Calculated properties

Au grown on Pd(100) at 273 K with a deposition rate of 0.0014 ML/s; VASP (PBE); terrace diffusion barrier: 0.601 eV; step-down barrier E<sub>down</sub>: 0.497 eV; log₁₀(N<sub>isl</sub>/cm⁻²): 12.72; uncovered seed fraction at 1 ML: 3.16 %; atoms entering the seed layer via the exchange mechanism: 0.0 %
Cu on Pd(100) at −2% strain, at 290 K and 0.001 ML/s; GGA-PBE; terrace diffusion barrier: 0.634 eV; step-down barrier E<sub>down</sub>: 0.487 eV
silver deposited at 0.05 monolayers per second on the (100) face of silver at 240 K and +2% strain; VASP (PBE); terrace diffusion barrier: 0.470 eV; step-down barrier E<sub>down</sub>: 0.600 eV; log₁₀(N<sub>isl</sub>/cm⁻²): 12.82; uncovered seed fraction at 1 ML: 30.5 %; atoms entering the seed layer via the exchange mechanism: 0.0 %
Cu/Cu(100) (T = 380 K, F = 0.5 ML/s); VASP (PBE); terrace diffusion barrier: 0.547 eV; log₁₀(N<sub>isl</sub>/cm⁻²): 12.51; uncovered seed fraction at 1 ML: 27.7 %; atoms entering the seed layer via the exchange mechanism: 0.0 %
Pd on Pd(100), at 480 K and 0.05 ML/s; VASP (PBE); terrace diffusion barrier: 0.737 eV; log₁₀(N<sub>isl</sub>/cm⁻²): 12.12; uncovered seed fraction at 1 ML: 20.8 %; atoms entering the seed layer via the exchange mechanism: 0.0 %
Pd grown on Rh(100) at 600 K with a deposition rate of 7 ML/s; GGA-PBE; terrace diffusion barrier: 0.725 eV
Cu grown on Rh(100) at 410 K with a deposition rate of 0.05 ML/s; GGA-PBE; terrace diffusion barrier: 0.592 eV; step-down barrier E<sub>down</sub>: 0.484 eV
Rh on Rh(100), at 700 K and 10 ML/s; VASP (PBE); terrace diffusion barrier: 0.800 eV; step-down barrier E<sub>down</sub>: 1.03 eV; log₁₀(N<sub>isl</sub>/cm⁻²): 12.49; uncovered seed fraction at 1 ML: 26.7 %; atoms entering the seed layer via the exchange mechanism: 0.0 %